Relaxed structures from a DFT study of the etch step (*NH)2(*O)SiF + HF(g) + NH3(g) → (*NH)(*O)SiF2···*NH2 + NH3(g) (HF adding across the Si-N back bond, with NH3 as the proton's relay; NH in place of two of the site's O neighbours) on α-cristobalite SiO2(101) with 4.9 single silanols per nm²

They can include metastable forms and reference structures, such as a clean host or a free molecule. Learned potentials proposed many of the starting structures, and made any amorphous part.

A slab (F2H21N3O61Si32), relaxed in r2SCAN+rVV10 with the first 40 atoms held:
119
Lattice="12.8567 0 0 -2.0524 12.6918 0 0 0 25" pbc="T T F"
H 7.08 2.814 6
H 3.353 5.987 6
H -0.375 9.16 6
H 8.755 12.333 6
H 1.73 0.184 6.474
H 10.859 3.357 6.474
H 7.132 6.53 6.474
H 3.405 9.703 6.474
O 5.86 1.102 7.332
O 2.133 4.275 7.332
O 11.262 7.448 7.332
O 7.535 10.621 7.332
Si 6.589 2.542 7.355
Si 2.862 5.715 7.355
Si -0.866 8.888 7.355
Si 8.264 12.061 7.355
Si 2.254 0.295 7.843
O 9.267 0.518 7.774
Si 11.383 3.467 7.843
O 5.539 3.691 7.774
Si 7.656 6.64 7.843
O 1.812 6.864 7.774
Si 3.929 9.813 7.843
O 10.941 10.037 7.774
O 0 2.816 7.898
O 9.129 5.989 7.898
O 5.402 9.162 7.898
O 1.675 12.335 7.898
Si 5.232 0.017 8.345
O 2.383 1.84 8.29
Si 1.505 3.19 8.345
O 11.512 5.013 8.29
Si 10.634 6.363 8.345
O 7.785 8.186 8.29
Si 6.907 9.536 8.345
O 4.058 11.358 8.29
O 7.806 2.577 8.414
O 4.078 5.75 8.414
O 0.351 8.923 8.414
O 9.481 12.096 8.414
Si 5.376 4.893 8.848
Si 10.779 11.237 8.85
Si 9.105 1.716 8.854
O 10.406 2.674 8.866
O 6.681 5.845 8.867
Si 1.649 8.066 8.853
O 2.956 9.017 8.862
O -0.776 12.194 8.86
O 5.244 0.626 9.846
O 1.546 3.9 9.787
O 10.633 7.003 9.828
O 6.963 10.162 9.824
O 5.188 4.312 10.349
O 10.568 10.66 10.339
O 8.927 1.128 10.359
O 1.446 7.506 10.352
O 0.204 2.212 11.221
Si 0.911 3.666 11.242
Si 4.563 0.415 11.299
O 9.161 5.451 11.344
Si 9.997 6.84 11.298
O 5.502 8.517 11.273
Si 6.293 9.928 11.262
O 1.678 11.712 11.281
O 5.258 11.141 11.533
O 3.556 1.652 11.629
O -0.146 4.833 11.589
O 9.02 8.078 11.63
Si 9.509 1.383 11.852
Si 5.686 4.519 11.869
Si 1.946 7.723 11.879
Si -1.75 10.88 11.853
O -0.324 10.163 12.045
O 11.002 0.818 12.076
O 9.581 2.974 12.131
O 7.154 3.885 12.125
O 3.418 7.083 12.067
O -1.545 12.452 12.17
Si 12.56 1.146 12.336
O 2.099 3.748 12.333
O 5.793 6.076 12.268
O 2.083 9.284 12.271
Si 8.699 4.301 12.376
O 11.18 6.824 12.396
Si 4.956 7.452 12.37
O 7.427 9.993 12.408
Si 1.185 10.636 12.398
N 5.749 0.41 12.52
Si -0.365 5.95 12.748
Si 5.11 12.214 12.727
Si 3.334 2.798 12.759
O 0.915 6.932 12.843
Si 8.785 9.189 12.796
O 4.692 3.708 12.868
O 10.025 10.217 12.854
N 8.534 0.528 12.991
H 5.321 0.575 13.446
H 9.154 0.093 13.671
O -0.072 1.787 13.814
O 8.817 4.77 13.929
O 5.238 8.015 13.872
O 1.212 11.226 13.893
H 0.842 1.773 14.145
H 4.872 8.868 14.123
F 5.012 11.384 14.095
O 2.91 2.185 14.189
H 6.251 3.022 14.211
H 9.685 5.059 14.237
O -0.714 5.217 14.158
H 7.415 1.852 14.294
H -0.306 4.362 14.329
O 8.617 8.522 14.258
H 1.847 11.843 14.285
H 7.754 8.143 14.452
H 3.552 1.562 14.63
N 6.666 2.319 14.826
F 4.766 0.68 15.036
H 5.876 1.596 15.065
H 7.056 2.774 15.644

A slab (F2H21N3O61Si32), relaxed in r2SCAN+rVV10 with the first 40 atoms held:
119
Lattice="12.8567 0 0 -2.0524 12.6918 0 0 0 25" pbc="T T F"
H 7.08 2.814 6
H 3.353 5.987 6
H -0.375 9.16 6
H 8.755 12.333 6
H 1.73 0.184 6.474
H 10.859 3.357 6.474
H 7.132 6.53 6.474
H 3.405 9.703 6.474
O 5.86 1.102 7.332
O 2.133 4.275 7.332
O 11.262 7.448 7.332
O 7.535 10.621 7.332
Si 6.589 2.542 7.355
Si 2.862 5.715 7.355
Si -0.866 8.888 7.355
Si 8.264 12.061 7.355
Si 2.254 0.295 7.843
O 9.267 0.518 7.774
Si 11.383 3.467 7.843
O 5.539 3.691 7.774
Si 7.656 6.64 7.843
O 1.812 6.864 7.774
Si 3.929 9.813 7.843
O 10.941 10.037 7.774
O 0 2.816 7.898
O 9.129 5.989 7.898
O 5.402 9.162 7.898
O 1.675 12.335 7.898
Si 5.232 0.017 8.345
O 2.383 1.84 8.29
Si 1.505 3.19 8.345
O 11.512 5.013 8.29
Si 10.634 6.363 8.345
O 7.785 8.186 8.29
Si 6.907 9.536 8.345
O 4.058 11.358 8.29
O 7.806 2.577 8.414
O 4.078 5.75 8.414
O 0.351 8.923 8.414
O 9.481 12.096 8.414
Si 5.378 4.892 8.848
Si 10.778 11.238 8.848
Si 9.105 1.716 8.851
O 10.405 2.675 8.865
O 6.68 5.846 8.864
Si 1.65 8.065 8.856
O 2.955 9.018 8.862
O -0.777 12.193 8.861
O 5.238 0.63 9.844
O 1.541 3.903 9.786
O 10.648 7.01 9.825
O 6.942 10.163 9.827
O 5.21 4.287 10.342
O 10.555 10.662 10.337
O 8.928 1.122 10.352
O 1.458 7.502 10.356
O 0.188 2.233 11.229
Si 0.901 3.682 11.24
Si 4.543 0.435 11.293
O 9.125 5.474 11.304
Si 9.981 6.848 11.278
O 5.489 8.537 11.299
Si 6.264 9.953 11.27
O 1.648 11.738 11.275
O 5.253 11.18 11.549
O 3.541 1.681 11.61
O -0.156 4.856 11.578
O 9.02 8.1 11.602
Si 9.504 1.403 11.841
Si 11.092 10.893 11.847
Si 5.689 4.53 11.865
Si 1.941 7.742 11.888
O -0.344 10.172 12.046
O 10.992 0.832 12.09
O 9.594 3.002 12.076
O 3.403 7.099 12.117
O 7.157 3.914 12.177
O 5.786 6.094 12.21
O 2.062 9.307 12.248
O -1.56 12.464 12.16
Si 12.551 1.16 12.341
O 2.085 3.771 12.336
Si 8.713 4.32 12.357
O 11.138 6.822 12.408
Si 4.946 7.467 12.396
O 7.412 10.019 12.41
Si 1.166 10.653 12.39
N 5.718 0.432 12.523
Si 3.325 2.819 12.75
Si -0.383 5.969 12.737
Si 5.094 12.256 12.743
O 0.883 6.962 12.841
Si 8.762 9.206 12.761
O 4.683 3.729 12.863
O 10.008 10.227 12.852
N 8.511 0.59 12.986
H 5.285 0.588 13.446
H 9.113 0.181 13.698
O -0.07 1.786 13.823
O 8.948 4.804 13.896
O 5.112 8.038 13.898
O 1.17 11.25 13.882
H 0.85 1.779 14.139
O -0.746 5.229 14.147
F 5.014 11.485 14.133
O 2.901 2.197 14.176
H 9.875 4.89 14.161
H 5.993 8.276 14.206
O 8.431 8.507 14.191
H 7.363 1.885 14.295
H 6.197 3.054 14.265
H 1.847 11.803 14.298
H -0.258 4.43 14.368
H 9.051 7.865 14.545
H 3.54 1.574 14.623
N 6.619 2.33 14.851
F 4.739 0.7 15.061
H 5.822 1.592 15.076
H 7.016 2.755 15.681
